DFT results

Formula, Case, Method, Remark, Result
a-LaAlO3, "reaction La-O + HF → La-F + H-O of one molecule with one La-O bond, one representative site: d(La–O) = 2.5 Å, attacked La neighbors 8 O, leaving O neighbors 1 Al + 3 La, ∠La–O–X = 92°, 98°, 104° from this bond", r2SCAN+rVV10, this method missed its lab check on reaction energies; a learned potential made the glass; other bonds change too; the search is unsure in glasses with a metal; the molecule falls apart with no barrier, product-state energy with the free molecule plus empty glass as the zero of energy (negative = more stable) -1.15 eV
clean (110) surface of tungsten, "tetrakis(ethylmethylamido)hafnium adsorbed on a full inhibitor layer of trimethoxy(propyl)silane (bound by Si(nPr)(OMe)3 → SiC5H13O2* + CH2O* + ½ H2; 2.0 per nm²), cell footprint 1.48 nm²", transition-state theory on rev-vdW-DF2//r2SCAN+rVV10, not checked against measurements; with estimated vibrations, log10 of the first-order rate constant for molecular desorption in s⁻¹ at 150 °C 11.5
"Si0.5Ge0.5(100)-(2×1), with one H on each dimer atom", "reaction Si-H* + aniline → Si-NHPh* + H2, 1.22 nm² cell, gas at 10 Pa", transition-state theory on optB88-vdW//r2SCAN+rVV10, r2SCAN+rVV10 missed its lab check on sticking probabilities; one random arrangement of the alloy, "log10(r_net / s⁻¹) per site at 150 °C, competing reactions neglected -13.1; log10(r_net / s⁻¹) per site at 250 °C, competing reactions neglected -10.7; log10(r_net / s⁻¹) per site at 350 °C, competing reactions neglected -9.1; log10(r_net / s⁻¹) per site at 450 °C, competing reactions neglected -7.8"
oxygen interstitial in the subsurface region of C54-TiSi2(111) (Si-terminated), "axes a < b < c, the most weakly bound atom of an adsorbed layer of 4.4 O atoms/nm² (3 per cell), with the others left on the surface, most stable site up to 2.15 Å deep", rev-vdW-DF2, "the clean surface is partly reconstructed; metastable, as a structure with a displaced host atom lies lower", vertical position of O above the clean surface's outermost atoms -0.93 Å; shortest O–Si distance 1.75 Å; shortest O–Ti distance 1.95 Å; distance from O to its nearest O neighbor in the adlayer 2.44 Å; QTAIM charge of O -1.59 e
the reaction CCHCHCHC* → CHCHCHC* + C* on Ni/Si-terminated NiSi(010) (axes b < a < c), -, harmonic transition-state theory on RPBE//rev-vdW-DF2, the surface itself rearranges, log10 of the forward rate coefficient in s⁻¹ at 200 °C -2.2; log10 of the forward rate coefficient in s⁻¹ at 300 °C 0.5; log10 of the forward rate coefficient in s⁻¹ at 400 °C 2.5; base-10 logarithm of the per-site reverse rate constant in s⁻¹ at 300 °C and unit coverages -1.6
the reaction cyclo[CH(SiCl3)CHCHCHCH]* → (Cp)* + SiCl3* on Si-terminated Mo3Si(110), -, rev-vdW-DF2, -, length of the breaking Si-C bond in the transition state 2.30 Å; magnitude of the imaginary frequency at the transition state in the rigid-slab approximation 195 cm-1; q_Bader(ads) at the TS -1.07 e; zero-point energy correction to the forward activation energy -0.05 eV
interface-adjacent O vacancy for o-Hf0.5Zr0.5O2(100) on a-SiO2, "0.3 Å into the orthorhombic Hf0.5Zr0.5O2 from interface 1, at a site bonded to 1 Hf + 1 Si + 1 Zr", HSE06, one site in one model; this method missed its lab check; includes rebonding, "vertical level above valence band of orthorhombic Hf0.5Zr0.5O2 (charge 0 to -1) 5.80 eV; relaxation energy after the vertical transition from charge 0 to -1 0.78 eV; vertical level above valence band of orthorhombic Hf0.5Zr0.5O2 (charge -1 to 0) 3.16 eV; relaxation energy after the vertical transition from charge -1 to 0 1.86 eV; mass-weighted atomic displacement on charge capture or emission, ΔQ (0/-1) 6.1 amu^½ Å"
SiCl2CH2CHCH2* → CH2CHCH2* + SiCl2* on Si-terminated CoSi2(111), -, RPBE//rev-vdW-DF2, not checked against measurements, reaction energy with each species adsorbed separately 0.09 eV
MoSi2, "(2 2 -1) surface, C11b structure, unreconstructed, vicinal to (110), second lowest-energy edge termination in PBEsol at midway chemical potentials, whose least coordinated atom is Si with 5 neighbours, stoichiometric", PBEsol, not checked against measurements, work function 4.36 eV
clean (0001) surface of ruthenium, "reaction HfCp(NMe2)3 → Hf(C5H5)(NMe2)2* + NMe2* (HfCp(NMe2)3 = (cyclopentadienyl)tris(dimethylamido)hafnium) at a full inhibitor layer of 2,2,6,6-tetramethyl-3,5-heptanedione (enol) (bound by Hthd → C11H19O2* + ½ H2; 1.9 per nm²), 1.57 nm² surface unit cell, gas-phase pressure of 10 Pa", transition-state theory on rev-vdW-DF2//r2SCAN+rVV10, "not checked against measurements; from a constrained structure, not a true saddle; the final products' energy is unknown; the inhibitors move aside, over an unknown barrier; with estimated vibrations", "log10(r_net / s⁻¹) per site at 150 °C, competing reactions neglected -54.4; log10(r_net / s⁻¹) per site at 250 °C, competing reactions neglected -45.3; log10(r_net / s⁻¹) per site at 350 °C, competing reactions neglected -39.1"
amorphous In-Ga mixed oxide with a molar In-to-Ga ratio of 1:5, "O atom (bonded to 1 In and 2 Ga; 3.92 Å from the defect) at an O vacancy holding one H (charge +1; as H on metal; the missing O was bonded to 1 In and 3 Ga; nearest metals Ga at 2.0 Å, In at 2.3 Å, Ga at 2.4 Å, Ga at 2.9 Å and In at 3.6 Å)", LAK on r2SCAN geometries, such values missed their lab check; a learned potential made the glass, NQCC C_Q for ¹⁷O 6.11 MHz
"polar orthorhombic (Pca21) HfO2 with Gd on 6.25% of the cation sites, Ce on 3.12% of the cation sites and compensating vacancies on 1.56% of the O sites", "stress-free, one quasi-random Hf29Gd2CeO63 cell, single domain, axis 1 the long one and 3 along the polarization as counted from fluorite", LDA, not checked against measurements, elastic stiffness C11 397 GPa; elastic stiffness C22 394 GPa; elastic stiffness C33 388 GPa; elastic stiffness C23 136 GPa; elastic stiffness C13 137 GPa; elastic stiffness C12 165 GPa